compound & symmetry & method & energy of formation [eV per atom] \\
\hline
Sr4Ti3O10 & I4/mmm & r²SCANh & -3.44 \\
Zn$_2$In$_2$S$_5$ & R3m & r²SCAN+rVV10 & -0.78 \\